Computed values

Ba₂BiTaO₆ (C2/m, #12), under biaxial strain of -0.5% in the (100) plane
functional: DFT (PBEsol)
longest distance from Bi to its first shell of neighbours: 2.350 Å
strain normal to the (100) plane: 0.338 %